Calculated properties

Calculations on a neutral bismuth-site vacancy (site 1 of 2) in rhombohedral Bi₂MnGeS₆ in R3, #146 (30-atom cell) with r2SCAN+rVV10 (remark: not the ground state; doubtful: the cells may differ in a second way, such as a distortion that only some of them made, so their differences needn't come from the stated change) yield a cell spin magnetic moment of 10 Bohr magnetons and a largest local spin magnetic moment μ_spin of 4.203 Bohr magnetons.
Calculations on bismuth incorporated on the molybdenum sublattice (site 2 of 3) in monoclinic Mo₃WS₇Te in Pm, #6 (1 in 12) with DFT-PBEsol (remark: doubtful) yield a cell spin magnetic moment of 0.295 Bohr magnetons and a largest local spin magnetic moment μ_spin of 0.042 Bohr magnetons.
With DFT-PBEsol, we obtain for manganese incorporated on the zinc sublattice (site 2 of 3) in trigonal Zn₃Cd₃Se₂Te₄ in P3m1, #156 (1 in 9) a cell spin magnetic moment of 5 Bohr magnetons and a largest local spin magnetic moment μ_spin of 4.222 Bohr magnetons.
With BEEF-vdW, we obtain for yttrium incorporated on the calcium sublattice in monoclinic CaC₂N₂S₂ in C2/c, #15 (12.5% Y) (remark: doubtful: the cell isn't fully relaxed) a cell spin magnetic moment of 1 Bohr magnetons and a largest local spin magnetic moment μ_spin of 0.309 Bohr magnetons.
With TM, we obtain for indium incorporated on the germanium sublattice in orthorhombic AlYGeO₅ in Pbam, #55 (1 in 4) a cell spin magnetic moment of 1 Bohr magnetons and a largest local spin magnetic moment μ_spin of 0.136 Bohr magnetons.
Calculations on sulfur incorporated on the chlorine sublattice (site 2 of 2) in tetragonal Ag₄Cl₃Br in I4̄2m, #121 (1 in 12) with r2SCANh (remark: doubtful) yield a cell spin magnetic moment of 1 Bohr magnetons and a largest local spin magnetic moment μ_spin of 0.325 Bohr magnetons.
With DFT-PBEsol, we obtain for a neutral vanadium-site vacancy in a sheet of CdVI₄ (36-atom cell) a cell spin magnetic moment of 13 Bohr magnetons and a largest local spin magnetic moment μ_spin of 2.475 Bohr magnetons.
Calculations on sulfur incorporated on the chlorine sublattice in cubic CuH₃NCl in I2₁3, #199 (1 in 8) with DFT-PBEsol yield a cell spin magnetic moment of 0.941 Bohr magnetons and a largest local spin magnetic moment μ_spin of 0.173 Bohr magnetons.
With r2SCAN+rVV10, we obtain for C substituting for O in Mg2GeO4 in Fd-3m (1 in 32) a cell spin magnetic moment of 2 Bohr magnetons and a largest local spin magnetic moment μ_spin of 1.090 Bohr magnetons.
Calculations on silicon incorporated on the phosphorus sublattice (10-fold site) in monoclinic Cu₂RbCs₃P₂ in Pm, #6 (1 in 8) with DFT (r2SCAN) yield a cell spin magnetic moment of 1 Bohr magnetons and a largest local spin magnetic moment μ_spin of 0.182 Bohr magnetons.
Calculations on P substituting for O (next to 1 Ge) in CaTiGeO5 in C2/c (1 in 20) with r2SCAN+rVV10 yield a cell spin magnetic moment of 1 Bohr magnetons and a largest local spin magnetic moment μ_spin of 0.380 Bohr magnetons.
Calculations on cobalt incorporated on the titanium sublattice in tetragonal TiSrO₃ (1 in 8) with DFT (r2SCAN) yield a cell spin magnetic moment of 5 Bohr magnetons and a largest local spin magnetic moment μ_spin of 3.266 Bohr magnetons.